Pd<sub>4</sub>AgAu<sub>4</sub> in I4/mmm was studied in r2SCAN, where its ε″ (interband, 3 eV) equals 11 and its ε″ (interband, 5 eV) equals 4.9.
Within r2SCAN, Li<sub>2</sub>Sr<sub>3</sub> in P4<sub>2</sub>/mnm is found to have an ε″ (interband, 3 eV) of 1.2 and an ε″ (interband, 5 eV) of 1.0.
In<sub>5</sub>Ga<sub>2</sub> in P4/mbm was studied in r2SCAN, where its ε″ (interband, 3 eV) equals 3.8 and its ε″ (interband, 5 eV) equals 1.0.
Within r2SCAN, CaBe2Ge2-type SrPd<sub>2</sub>Sb<sub>2</sub> is found to have an ε″ (interband, 0.5 eV) of 95, an ε″ (interband, 0.75 eV) of 43, an ε″ (interband, 1 eV) of 30, an ε″ (interband, 1.25 eV) of 20, an ε″ (interband, 1.5 eV) of 13 and an ε″ (interband, 2 eV) of 7.2.
Within r2SCAN, La<sub>8</sub>CoNiRh<sub>2</sub> in Cmmm is found to have an ε″ (interband, 0.5 eV) of 47, an ε″ (interband, 0.75 eV) of 31, an ε″ (interband, 1 eV) of 26, an ε″ (interband, 1.25 eV) of 35, an ε″ (interband, 1.5 eV) of 31 and an ε″ (interband, 2 eV) of 15.
Re<sub>2</sub>Al in I4/mmm was studied in r2SCAN, where its ε″ (interband, 0.5 eV) equals 4.1, its ε″ (interband, 0.75 eV) equals 6.8, its ε″ (interband, 1 eV) equals 9.2, its ε″ (interband, 1.25 eV) equals 11, its ε″ (interband, 1.5 eV) equals 12 and its ε″ (interband, 2 eV) equals 18.
TiWMoMn in F-43m was studied in r2SCAN, where its ε″ (interband, 0.5 eV) equals 69, its ε″ (interband, 0.75 eV) equals 48, its ε″ (interband, 1 eV) equals 37, its ε″ (interband, 1.25 eV) equals 32, its ε″ (interband, 1.5 eV) equals 32 and its ε″ (interband, 2 eV) equals 29.
Within r2SCAN, TiPd<sub>3</sub>Al in Cmcm is found to have an ε″ (interband, 0.5 eV) of 63, an ε″ (interband, 0.75 eV) of 39, an ε″ (interband, 1 eV) of 25, an ε″ (interband, 1.25 eV) of 19, an ε″ (interband, 1.5 eV) of 20 and an ε″ (interband, 2 eV) of 18.